DFT results

1. non-crystalline InGaZnO4, Zn atom (bonded to 4 O; 2.10 Å from the defect) at an O vacancy holding one H (charge +1; as H on metal; the missing O was bonded to 1 In, 1 Ga and 1 Zn; nearest metals Ga at 1.8 Å, Zn at 2.1 Å, In at 2.4 Å, Zn at 3.0 Å and Ga at 3.5 Å): LAK on r2SCAN geometries (remark: such values missed their lab check; a learned potential made the glass; includes a lasting rearrangement of the glass) nuclear quadrupole coupling constant C_Q of ⁶⁷Zn 21.2 MHz